Computed values

crystal & symmetry & case & functional & remark & result \\
\hline
Si & - & lanthanum in an interstitial position (La$_{i}$), in the energetically most favorable arrangement on its migration route & HSE06 & the same calculation in r2SCAN missed its lab check & relaxation volume for q = +3, E$_{F}$ at the VBM 38.5 Å^3; charge-state +3 relaxation volume, Fermi level pinned to the conduction band edge 29.9 Å^3 \\
HfO$_{2}$ & Pca2$_{1}$ & complex of substitutional carbon on the oxygen site and substitutional titanium on the hafnium site (C$_{O}$–Ti$_{Hf}$), minimum-energy configuration at every charge state & r2SCAN & not checked against measurements & relaxation volume for q = +2, E$_{F}$ at the VBM 0.1 Å^3; charge-state +2 relaxation volume, Fermi level pinned to the conduction band edge 3.6 Å^3; dE_f/dε_∥ ((001) biaxial strain, tension positive, charge state +2, E$_{F}$ = E$_{VBM}$) 3 meV/%; rate of change of formation energy with axial tensile strain, stress applied along [100] only, charge +2, electron chemical potential at the valence band maximum 16 meV/% \\
CSi & P6$_{3}$mc & Zr occupying the Si lattice site at a (4,4)-type quadruple Shockley fault lying in the (0001) plane, 4H, Zhdanov sequence towards the Si face, q = 0 & r2SCAN (VASP) & - & V$_{rel}$ (far from the fault) 10.8 Å^3 \\
AlN & - & substitutional silver on the aluminum site (Ag$_{Al}$), minimum-energy configuration at every charge state & r2SCAN & not checked against measurements & Ω$_{rel}$ at q = 0 8.8 Å^3; dE_f/dε for biaxial strain in the (001) plane, tension positive, q = 0 -197 meV/%; dE_f/dε for uniaxial stress ∥ [100] (ε > 0 in tension, q = 0, min. over orientations) -112 meV/%; dE_f/dε for uniaxial stress ∥ [100] (ε > 0 in tension, q = 0, max. over orientations) -49 meV/% \\
α-Al$_{2}$O$_{3}$ & - & tungsten in an interstitial position (W$_{i}$), minimum-energy configuration at every charge state & HSE06 & not checked against measurements & relaxation volume for q = +1, E$_{F}$ at the VBM 19.9 Å^3; charge-state +1 relaxation volume, Fermi level pinned to the conduction band edge 28.1 Å^3 \\